Compound, Space group, Case, Functional, Result
CaRuB, P4/nmm, -, isotropic Eliashberg theory in r²SCAN, isotropic Migdal–Eliashberg critical temperature 0.2 K
TiTa₂Nb₂, "R3̄m, #166", spin-orbit: if heavy, "Eliashberg theory (on r²SCAN's linear response, with PBEsol's spin-orbit correction)", "isotropic Migdal–Eliashberg critical temperature 15.2 K; anisotropic Eliashberg T_c (r2SCAN, with any spin-orbit correction) 15.3 K; λ 1.33; r2SCAN logarithmically averaged phonon energy ħω_log, with the spin-orbit coupling correction if any 13.9 meV; electronic heat capacity coefficient calculated with r2SCAN, after any correction for spin-orbit interaction 37.75 mJ/(mol K²); clean-limit London penetration depth (r2SCAN, with any spin-orbit correction) 57 nm"
BaPd₃As, "Imma, #74", -, isotropic Eliashberg theory in r²SCAN, isotropic Migdal–Eliashberg critical temperature 0.0 K
ScZrN₂, "R3̄m, #166", -, isotropic Eliashberg theory in PBEsol, isotropic Migdal–Eliashberg critical temperature 2.0 K
Sr₂Cu₂In, "Immm, #71", -, isotropic Eliashberg theory in r²SCAN, isotropic Migdal–Eliashberg critical temperature 0.0 K
Rh₂Ag, "P3̄m1, #164", -, isotropic Eliashberg theory in r²SCAN, isotropic Migdal–Eliashberg critical temperature 0.0 K
Ni₂AgSi₄, "R3̄m, #166", -, isotropic Eliashberg theory in r²SCAN, isotropic Migdal–Eliashberg critical temperature 0.0 K
Nb₃Ga₂, "P4/mbm, #127", -, isotropic Eliashberg theory in r²SCAN, isotropic Migdal–Eliashberg critical temperature 0.0 K
V₃TcB₄, "Pmm2, #25", -, isotropic Eliashberg theory in r²SCAN, isotropic Migdal–Eliashberg critical temperature 0.6 K
MoPt₄, "Immm, #71", spin-orbit: if heavy, "Eliashberg theory (on r²SCAN's linear response, with PBEsol's spin-orbit correction)", "isotropic Migdal–Eliashberg critical temperature 0.9 K; anisotropic Eliashberg T_c (r2SCAN, with any spin-orbit correction) 3.0 K; λ 0.50; r2SCAN logarithmically averaged phonon energy ħω_log, with the spin-orbit coupling correction if any 12.6 meV; electronic heat capacity coefficient calculated with r2SCAN, after any correction for spin-orbit interaction 16.14 mJ/(mol K²); clean-limit London penetration depth (r2SCAN, with any spin-orbit correction) 49 nm"
YCuIn₂, "I4/mmm, #139", -, isotropic Eliashberg theory in r²SCAN, isotropic Migdal–Eliashberg critical temperature 0.0 K
ErPtGe, "Pnma, #62", -, isotropic Eliashberg theory in r²SCAN, isotropic Migdal–Eliashberg critical temperature 0.9 K
SrCu₃As₂, "C2/m, #12", -, isotropic Eliashberg theory in r²SCAN, isotropic Migdal–Eliashberg critical temperature 0.3 K
Hf₂Ni₂Si₃, "Cmcm, #63", -, isotropic Eliashberg theory in r²SCAN, isotropic Migdal–Eliashberg critical temperature 0.0 K
BaSr₂Ag₄, "Immm, #71", -, isotropic Eliashberg theory in r²SCAN, isotropic Migdal–Eliashberg critical temperature 0.0 K
Zr₄SiC₂, "Cmcm, #63", -, isotropic Eliashberg theory in r²SCAN, isotropic Migdal–Eliashberg critical temperature 0.9 K